Calculations on cobalt pentlandite (Co9S8) with r2SCAN+rVV10 yield a total magnetic moment per atom of 0.0 μ_B/atom.

With r2SCAN meta-GGA, we obtain for Ti2InC in R-3m a total magnetic moment per atom of 0.0 μ_B/atom.

Calculations on Sr2CaP2 in Cmc21 with r2SCAN+rVV10 yield a total magnetic moment per atom of 0.0 μ_B/atom.

Calculations on face-centered cubic Zr with r2SCAN meta-GGA yield a total magnetic moment per atom of 0.0 μ_B/atom.

Calculations on LiBe2AlS4 in Pc with HSEsol yield a total magnetic moment per atom of 0.0 μ_B/atom.

Calculations on GeAs2Te4 in R-3m, No. 166 with r2SCAN+D4 yield a total magnetic moment per atom of 0.0 μ_B/atom.

With r2SCAN meta-GGA, we obtain for Ni5ZnAl3Ge in R3m, No. 160 a total magnetic moment per atom of 0.0 μ_B/atom.

With r2SCAN meta-GGA, we obtain for SmNi2P2 in I4/mmm, No. 139 (remark: 4f moments left out) a total magnetic moment per atom of 0.0 μ_B/atom.

With r2SCAN meta-GGA, we obtain for Lu3Mg2GaTi2O12 in I41/acd, No. 142 a total magnetic moment per atom of 0.0 μ_B/atom.

Calculations on LiMo3N4 in P63/mmc with r2SCAN meta-GGA yield a total magnetic moment per atom of 0.0 μ_B/atom.

Calculations on NbOsSn in F-43m, No. 216 with r2SCAN meta-GGA yield a total magnetic moment per atom of 0.0 μ_B/atom.

Calculations on NaB5N5(PF6) in P1, No. 1 with r2SCAN+rVV10 yield a total magnetic moment per atom of 0.0 μ_B/atom.

With r2SCAN meta-GGA, we obtain for Hg3UO6 in R-3, No. 148 a total magnetic moment per atom of 0.0 μ_B/atom.

With DFT (PBEsol), we obtain for PdAu3Be3 in R3c, No. 161 a total magnetic moment per atom of 0.0 μ_B/atom.

With r2SCAN meta-GGA, we obtain for ordered Mg0.8Cd0.2S in R-3m, No. 166 a total magnetic moment per atom of 0.0 μ_B/atom.

Calculations on Th(CN2)2 in Fddd, No. 70 with r2SCAN+rVV10 yield a total magnetic moment per atom of 0.0 μ_B/atom.

Calculations on α-SmB3O6 with r2SCAN meta-GGA (remark: 4f moments left out) yield a total magnetic moment per atom of 0.0 μ_B/atom.

Calculations on MgTi2O5 in Cc, No. 9 with r2SCAN meta-GGA yield a total magnetic moment per atom of 0.0 μ_B/atom.

Calculations on InGeTe2 in R-3m with DFT-LDA yield a total magnetic moment per atom of 0.0 μ_B/atom.

Calculations on Cs2Au5In8 in P-3m1, No. 164 with r2SCAN meta-GGA yield a total magnetic moment per atom of 0.0 μ_B/atom.

Calculations on TmOsH5 in Cmcm, No. 63 with r2SCAN meta-GGA (remark: 4f moments left out) yield a total magnetic moment per atom of 0.0 μ_B/atom.

Calculations on Sc2Ti5O13 in C2/c, No. 15 with r2SCAN meta-GGA yield a total magnetic moment per atom of 0.0 μ_B/atom.

Calculations on KCd2AlTe4 in I-42m, No. 121 with r2SCAN+rVV10 yield a total magnetic moment per atom of 0.0 μ_B/atom.

Calculations on Al2SiO5 in Cmcm, No. 63 with r2SCAN meta-GGA yield a total magnetic moment per atom of 0.0 μ_B/atom.